{"formula": "InGaZnO₄ (amorphous, quench rate = 3 K/ps)", "case": "O atom (bonded to 2 Ga and 1 Zn; 2.60 Å from the defect) at interstitial H (charge -1; as H on metal; nearest metals Ga at 1.7 Å, Zn at 1.9 Å, Ga at 2.4 Å, Ga at 2.6 Å and Ga at 3.2 Å)", "xc": "DFT-r2SCAN", "remark": "such values missed their lab check; a learned potential made the glass; usually not the lowest form at this charge", "¹⁷O quadrupole coupling C_Q (eQV_zz/h) [MHz]": 4.55, "quadrupolar asymmetry parameter ηQ": 0.47}
{"formula": "amorphous In-Ga-Zn-O (In:Ga:Zn = 2:2:1)", "case": "O atom (bonded to 2 In and 1 Zn at 1.89 to 2.17 Å), no defects, quench #6", "xc": "LAK on r2SCAN geometries", "remark": "such values missed their lab check; a learned potential made the glass", "¹⁷O quadrupole coupling C_Q (eQV_zz/h) [MHz]": 3.21}